First-principles data

Within r2SCAN+rVV10, dicarbonyl(cyclopentadienyl)(ethyl)ruthenium adsorbed on a full inhibitor layer of (dimethylamino)trimethylsilane (bound by SiMe3(NMe2) + H* → SiC3H9* + C2H7N; 0.7 per nm²) on SiOCH model surface of methylated a-SiO2 (2.8 Si-CH3/nm², 1.4 OH/nm²) (simulation cell cross-section 1.45 nm²) (remark: one patch of a glass that a learned potential made; the slab may have a lower form) is found to have a minimum H(molecule)–Si(surface) distance of 2.98 angstrom, a precursor Ru height above the top non-hydrogen atom of the undisturbed layer of 0.5 angstrom and a net Bader charge on the adsorbed molecule of 0.01 e. Within r2SCAN+rVV10, (1-ethyl-1,4-cyclohexadiene)(ethylbenzene)ruthenium adsorbed on a full inhibitor layer of butanal (bound by butanal → C4H8O*; 0.9 per nm²) on amorphous Si3N4, surface groups: 4.3 NH2/nm² + 4.3 NH/nm² (simulation cell cross-section 1.16 nm²) (remark: one patch of a glass that a learned potential made; the slab has a lower form) is found to have a minimum H(molecule)–Si(surface) distance of 2.83 angstrom, a precursor Ru height above the top non-hydrogen atom of the undisturbed layer of -1.5 angstrom and a net Bader charge on the adsorbed molecule of 0.00 e.